According to r2SCAN+rVV10, Rb4P21I [Cmcm] has a bulk modulus of 20 GPa.